DFT results

## scandium iridium silicide (ScIrSi3) (No. 107), +3% uniaxial strain along [110]
DFT (PBEsol) results
atomic volume: 16.3 A^3/atom